Calculated properties

ωB97M-V//ωB97X-D3(BJ) predicts that the gas-phase reaction of Ru(CH2CHCH2)2(cod) with SiH4 giving Ru(CH2CHCH2)(SiH3)(cod) and CH3CHCH2 (cod: 1,5-cyclooctadiene) (remark: not checked against measurements; part of the path wasn't followed, so the barrier may be higher) has an activation enthalpy at 298 K (from separated reactants, singlet path) of 72.7 kJ/mol. r²SCAN gives a Ge3≡Ge• dangling bond near the GeO2/Ge(001) interface (1.5 Å into the Ge from interface 2, total charge 0, reaction: Ge• + HCl → Ge-Cl + H) (remark: one path at one site in one model; an end point may not be fully relaxed; not checked against measurements) a reaction energy from separated reactants to separated products of 1.80 eV. r²SCAN gives an O atom (neighbours Zn at 1.89 Å (which has 4 O), In at 2.07 Å (5 O), In at 2.14 Å (5 O), In at 2.34 Å (4 O); 2.79 Å from the defect) at an O vacancy (charge 0; the missing O was bonded to 3 In; nearest metals In at 1.5 Å, In at 1.9 Å, In at 2.7 Å, In at 2.8 Å and Zn at 2.9 Å) in amorphous InZnO_x (In/Zn = 5/1) (remark: such values missed their lab check; a learned potential made the glass) a quadrupole coupling C_Q of ¹⁷O of 3.43 MHz and a field-gradient asymmetry η of 0.33. HSE06 on r²SCAN geometries predicts that an O atom (bonded to 3 Ga; 3.42 Å from the defect) at an O vacancy (charge +2; the missing O was bonded to 3 Ga; nearest metals Ga at 1.9 Å, Ga at 2.2 Å, Ga at 2.9 Å, Ga at 3.0 Å and Ga at 3.2 Å) in glassy Ga2O3 (remark: such values missed their lab check; a learned potential made the glass; includes a lasting rearrangement of the glass) has a quadrupole coupling C_Q of ¹⁷O of 6.28 MHz. LDA predicts that a bilayer of α-In2Se3-type In2Te3 (fourfold side down) on α-In2Se3-type In2Te3 (fourfold side up) in AcBbA BaAcB stacking (sites lettered from the bottom, anions in capitals) (remark: not checked against measurements) has an interlayer spacing between the facing atomic planes of 3.164 Å, an interlayer shear mode of rigid layers of 10.8 cm-1 and an interlayer breathing mode of rigid layers of 20.2 cm-1. r²SCAN gives a pair made of an aluminum atom occupying a silicon lattice site and a silicon-on-hafnium antisite (Al_Si–Si_Hf) in zircon-type hafnium silicate (lowest-energy configuration for each charge state) (remark: not checked against measurements) a lowest principal value of the elastic dipole (positive if it expands the crystal) (charge -1, Fermi level at the valence band top) of -13.6 eV, a middle principal value of the elastic dipole (positive if it expands the crystal) (charge -1, Fermi level at the valence band top) of -7.6 eV and a highest principal value of the elastic dipole (positive if it expands the crystal) (charge -1, Fermi level at the valence band top) of 15.6 eV. ωB97X-D3(BJ) predicts that the reactant complex of the gas-phase ligand exchange SiH2(CH3)2 + AlH3 → SiH3CH3 + AlH2(CH3) (singlet) has an entropy at 298 K and 1 bar relative to the separated reactants of -120.7 J/(mol K), a Si-Al distance (additional bond between the two reactants) of 3.03 Å, a Si-Al Mayer bond order (additional bond between the two reactants) of 0.16, a H-Al distance (additional bond between the two reactants) of 1.88 Å, a H-Al Mayer bond order (additional bond between the two reactants) of 0.22 and a total Hirshfeld charge on the first reactant's atoms of 0.18 e. PBEsol gives the band of the wag of CH2 bonded to C and N (the higher in wavenumber of 2 such; one mode per cell) at the reacting site after the step O-H* + SiMe3(NEt2) → O-SiMe2(NEt2)* + CH4 on alpha-cristobalite SiO2 (101) surface carrying 4.9 × 10¹⁴ single silanols/cm² (slab model with a cell area of 1.6 nm²) (remark: not checked against measurements; the product may have lower forms; rough, from few k-points) an infrared intensity (per cell, summed over both in-plane directions) of 29 km/mol. r²SCAN gives a pair made of a silicon atom occupying a hafnium lattice site and an oxygen vacancy (Si_Hf–V_O) in monoclinic hafnium oxide (P2_1/c) (3-coordinate O site, mean O–Hf bond length 2.08 Å, spin-only moments 0 μB (charge +2) and 1 μB (charge +1)) (remark: one charge is never the lowest (negative U); such values missed their lab check) a relaxation energy (charge +2, from the geometry of charge +1) of 1.37 eV, a Huang Rhys factor (charge +2, from the geometry of charge +1) of 57, an effective phonon energy (charge +2, along the +2/+1 configuration coordinate) of 20 meV, a relaxation energy (charge +1, from the geometry of charge +2) of 1.17 eV, a Huang Rhys factor (charge +1, from the geometry of charge +2) of 47 and an effective phonon energy (charge +1, along the +2/+1 configuration coordinate) of 20 meV. r²SCAN ΔSCF on r²SCAN+rVV10 geometries gives an Al atom (bonded to 3 Ru of the surface) of the adsorbed product of the step AlMe2* → AlMe* + Me* (earlier: AlMe3 monomer dissociates at its bond to Me) on clean (0001) surface of ruthenium (θ = 0.99 nm⁻²) (remark: not checked against measurements; one Me had left the Al atom beforehand, which the equation doesn't show; the product may have lower forms) a core-level Al 2p3/2 binding-energy shift (relative to Al bonded to 3 C in gaseous AlMe3, after adding the adsorbate-free surface's work function) of -2.36 eV, an initial-state part of the Al 2p3/2 shift (relative to Al bonded to 3 C in gaseous AlMe3, after adding the adsorbate-free surface's work function) of 1.74 eV and a final-state (screening) part of the Al 2p3/2 shift (relative to Al bonded to 3 C in gaseous AlMe3, after adding the adsorbate-free surface's work function) of -4.10 eV. r²SCAN with HSE06 band edges predicts that a calcium atom occupying an aluminum lattice site (Ca_Al) in normal spinel magnesium aluminate (remark: a further charge may be stable; this method missed its lab check) has a highest stable charge of 0.00 e and a lowest stable charge of -1 e. r²SCAN predicts that B bound to the Ni vacancy in Ni2Si (dinickel silicide) (Pnma) (the lowest of the inequivalent Ni sites, B next to 8 Ni, one Si atom moved from its own site to a site of Ni, including the vacancy's formation, B taken from α-rhombohedral B, removed Ni referred to the pure element) (remark: not checked against measurements) has a solution energy (without zero-point energy) of 2.59 eV. HISS predicts that a P vacancy near the Al2O3/InP(001) (In-terminated) interface (1.9 Å into the InP from interface 2, the lower cation-terminated (001) face of InP against Al2O3, at a site bonded to 4 In) (remark: one site in one model; the defect moves or rebonds away from this site; includes a wider rearrangement of the stack; the same calculation in HSE06 missed its lab check) has an effective correlation energy U (charge +2) of -0.03 eV, an effective correlation energy U (charge +1) of 0.65 eV and an effective correlation energy U (charge 0) of 0.12 eV. RPBE on rescaled r²SCAN geometries predicts that a self-supporting film (orientation (001), thickness 4.1 nm) of TaAs (tantalum arsenide) (I4_1md) (28 atomic planes, top and bottom surfaces differ, upper one terminated by Ta) (remark: not checked against measurements; the relaxation wasn't fully converged) has an excess energy over the bulk crystal (0 K) of 0.103 eV/atom and an excess energy per nominal surface area (0 K) of 1.91 J/m². r²SCAN+rVV10 predicts that Mg cluster with 3 atoms on Co(0001) (unreacted on the surface) (remark: this method missed its lab check; the program warned about an electronic state) has an energy of the heaped or upright form less the flat-lying form of 3.59 eV. r²SCAN predicts that an O atom (bonded to 4 Zn; 3.97 Å from the defect) at interstitial H (charge +1; as a hydroxyl; nearest metals Zn at 2.4 Å, Zn at 2.4 Å, Zn at 2.5 Å, Zn at 2.7 Å and In at 2.7 Å) in amorphous multicomponent oxide with In, Ga and Zn cations in a mole ratio of 1:1:4 (remark: not checked against measurements; a learned potential made the glass; without the cell's charged background, about 0.2 eV higher per unit of positive charge; with the core hole its sign may differ) has an initial-state O 1s binding-energy shift (relative to its element's mean in the defect-free film) of 0.60 eV and an initial-state O 1s binding-energy shift (relative to the same atom without the defect) of 0.39 eV. r²SCAN with semicore states predicts that an O atom (bonded to 4 In at 2.10 to 2.48 Å) in amorphous In2O3 (defect-free, quenched sample 5) (remark: such values missed their lab check; a learned potential made the glass) has a quadrupole coupling C_Q of ¹⁷O of -2.96 MHz. r²SCAN gives a free-standing 0.66 nm thick (110) film of Os2Al3 (I4/mmm) (3 atomic layers, 300 K, current along [1-1-1]) (remark: not checked against measurements) a ballistic conductance per width of 5.67 G₀/nm, a ballistic conductance per cross-sectional area of 0.666 ×10¹⁵ S/m², a ratio to the bulk's ballistic conductance per area of 2.22 and a ratio to the bulk's conductivity (at the same constant relaxation time) of 1.96. harmonic transition-state theory on RPBE//rev-vdW-DF2 gives the reaction SiH4* → SiH3* + H* on Co/Si-terminated CoSi(100) precovered with 3.2 Me-amd per nm² (1.56 nm² cell, Me-amd: N,N'-dimethylacetamidinate) (remark: the layer rearranges into a lower form than its reference; the layer has a lower arrangement that the search missed) a log10 of the backward rate constant in s⁻¹ (300 °C, per site at unit coverages) of 7.1. PBEsol gives layered hexagonal GaN alloyed with Lu (33.3% of the cation sublattice), flat layers imposed (Ga32Lu16N48 SQS supercell, one configuration, coherent with wurtzite (0001) at -2% biaxial strain) (remark: not checked against measurements) a lattice constant a of 3.292 Å and a lattice constant c of 5.454 Å. r²SCAN ΔSCF on r²SCAN+rVV10 geometries gives a Ga atom (bonded to 3 F, and to Cu of the surface) of intact adsorbed GaF3 on bare Cu(111) (coverage 1.14 per nm²) (remark: its lab check passed, but had no case like this; its calibration, in a metal, may not carry over) a core-level Ga 2p3/2 binding energy (from the Fermi level, calibrated to one measured line) of 1116.25 eV. ωB97M-V/SMD//B3LYP-D4 predicts that the aqueous-phase reaction H3PO4 + Zr(OH)3(OZrF(OH)2) -> ZrF(OH)2(OP(O)(OH)2) + Zr(OH)4 (solutes in molecular (undissociated) form, 1 M in pure water, implicit solvation only) (remark: checked against only a few measurements) has a Gibbs energy of reaction at 25 °C of -12.9 kJ/mol and an electronic energy of reaction of -7.0 kJ/mol. LAK on r²SCAN geometries gives the 108 O atoms in amorphous In-Ga oxide (In:Ga = 2:1) (defect-free, quenched sample 3) (remark: such values missed their lab check; a learned potential made the glass) a mean size of the quadrupole coupling C_Q of ¹⁷O (over all) of 3.34 MHz, a mean size of the quadrupole coupling C_Q of ¹⁷O (over the 52 bonded to 3 metals) of 4.44 MHz and a mean size of the quadrupole coupling C_Q of ¹⁷O (over the 54 bonded to 4 metals) of 2.34 MHz. CCSD(T)//ωB97X-D3(BJ) predicts that the reaction MgH(NiPr2)(g) + e⁻ → MgH⁺(g) + NiPr2(g) + 2e⁻ (remark: not checked against measurements) has a thermochemical threshold energy at 0 K of 10.14 eV. rev-vdW-DF2 predicts that OCCH2CO adsorbed on Ir(100) has a shortest bond from adsorbate O to surface Ir of 2.16 Å, a shortest bond from adsorbate C to surface Ir of 1.98 Å, a O-C bond length within the adsorbate of 1.26 Å, a C-C bond length within the adsorbate of 1.52 Å and a C-H bond length within the adsorbate of 1.10 Å. transition-state theory on ωB97M-V//PBE0-D3(BJ) gives the gas-phase reaction AlMe2(NiPr2) → AlHMe2 + iPrN=CMe2 (remark: not checked against measurements; the saddle lies below the separated products) a log10 of the high-pressure rate constant in s⁻¹ (200 °C) of -1.4 and a log10 of the high-pressure rate constant in s⁻¹ (300 °C) of 1.3. transition-state theory on RPBE with r²SCAN+rVV10's prefactor gives an isolated O adatom on W(100) (remark: the same calculation in r2SCAN+rVV10 missed its lab check on barriers) a rate per path of hopping in the second easiest direction (25 °C) of 2700 s⁻¹, a rate per path of hopping in the second easiest direction (100 °C) of 240000 s⁻¹, a rate per path of hopping in the second easiest direction (250 °C) of 4.1e+07 s⁻¹ and a rate per path of hopping in the second easiest direction (400 °C) of 7e+08 s⁻¹. r²SCAN with semicore states gives an O atom (bonded to 1 In and 2 Zn at 1.97 to 2.11 Å) in amorphous InZnO_x (In/Zn = 1/1) (undefected host, quenched structure no. 7) (remark: such values missed their lab check; a learned potential made the glass; the sign means little, as η is near 1) a quadrupole coupling C_Q of ¹⁷O of -3.51 MHz. rev-vdW-DF2 predicts that the band of the bend of OH bonded to two Zr (mixed with the symmetric Zr-O stretch of OH bonded to two Zr; antisymmetric Zr-O stretch of OH bonded to two Zr; the 4th highest in wavenumber of 4 such; one mode per cell) at the reacting site before the step O-H* + SiMe3(NMe2) → O-SiMe3* + HNMe2 on hydroxyl-covered monoclinic ZrO2(001) with 7.5 bridged OH groups per nm² (slab model with a cell area of 1.1 nm²) (remark: not checked against measurements; less sure, as it couples to atoms that were held) has an infrared intensity (per cell, field normal to the surface) of 2.5 km/mol. HSE06 gives a nickel atom occupying a gallium lattice site (Ni_Ga) in CuAu-ordered Ga0.5Al0.5As (P-4m2) (ordered alloy) (remark: this method missed its lab check) a highest stable charge of 0.00 e. RPBE//rev-vdW-DF2 predicts that Ti(CH3)Cl3* + AlI2* -> Ti(CH3)Cl2* + AlClI2* on Al-terminated Al3Ti (110) (remark: this method puts whole depositions too far uphill) has a reaction energy (each species adsorbed separately) of 0.21 eV. HSE06 at r²SCAN's lattice predicts that interstitial H in ZrSiO4 (I41/amd) (charge +1, C1 symmetry, local vibrational mode: the 3rd highest of 4, a bend or wag of H across its bond to O, in a phonon gap) (remark: its lab check passed, but had no case like this) has a harmonic wavenumber of 818 cm-1.